Calculated properties

crystal & space group & functional & mean Bader basin volume (Ca) [Å³] & mean Bader basin volume (Ir) [Å³] & mean Bader basin volume (Ga) [Å³] & mean Bader basin volume (Sn) [Å³] \\
\hline
Ca2Ir4Ga3Sn & No. 115 & r2SCAN & 13.5 & 25.5 & 14.1 & 18.8 \\